Calculated properties

We ran PBE on zinc-blende GaSb in F-43m (+1% uniaxial strain along [110]) and found that its total energy per atom referenced to zero strain is 0.568 meV per atom and its tension-positive uniaxial stress is 0.704 GPa.

When FePt₂Ni₄ in R3̄m ((0001)-plane biaxial strain: -2.4%) is calculated with PET-OMat-S (machine-learned potential), the total energy per atom referenced to zero strain is 24.04 meV per atom and the half-trace of the in-plane stress tensor (compression negative) is -13.42 GPa.

When Fe3PtNi3 in R3m (+2.4% biaxial strain in the (0001) plane) is calculated with PBE (remark: doubtful), the total energy per atom referenced to zero strain is 13.66 meV per atom.

When V₂Ir₃Cu₃ in P4̄m2 (under 5 GPa) is calculated with PBEsol, the magnetic moment is 0.16 Bohr magnetons per atom.

We ran AM05 on CuInSiO₄ in I2₁2₁2₁ (under 3 GPa) and found that its average volume per atom is 11.4 A^3/atom.

We ran PET-OMat-S (machine-learned potential) on FeCoPdCu in Pmmm and found that its average volume per atom is 12.6 A^3/atom.

When SbRuFe₂O₆ in R3 is calculated with r2SCAN (remark: doubtful), the electronic DOS in a window of about ±0.2 eV centered on the Fermi energy is 0.372 states/eV per atom, the spin polarization P close to the Fermi level is -84.44 % and the largest atomic spin magnetic moment is 3.708 Bohr magnetons.

When Na₄CrF₇ in F4̄3m is calculated with PBE+U, the magnetic moment is 0.25 Bohr magnetons per atom.